Calculated properties

Compound; Case; Method; Remark; Eea relative to the bulk conduction-band edge (mean of both sides) [eV]
freestanding HfO2 membrane with (100) faces and 6 cation layers, derived from the antipolar orthorhombic Pbca polymorph; 4 adsorbed H2O per face per 26 Å² surface unit cell, indices based on a 10.0 × 5.2 × 5.0 Å unit cell; one-shot HSE06 on r2SCAN+rVV10 orbitals and geometries; "not checked against measurements; some molecules are loosely bound and turn easily; sensitive to the arrangement of H; the k-mesh can miss a band edge"; 2.52
freestanding ZrO2 membrane with (110) faces and 6 cation layers, derived from the monoclinic P21/c polymorph; adsorbate-free; HSE06 on r2SCAN+rVV10 geometries; "not checked against measurements; the k-mesh can miss a band edge"; 1.50
freestanding Hf0.5Zr0.5O2 membrane with (111) faces and 3 cation layers, derived from the monoclinic P21/c polymorph; Hf/Zr alternating plane by plane, lateral cell relaxed, areas of the unrelaxed cut, unpassivated; HSE06 on r2SCAN+rVV10 geometries; "not checked against measurements; the k-mesh can miss a band edge"; 2.63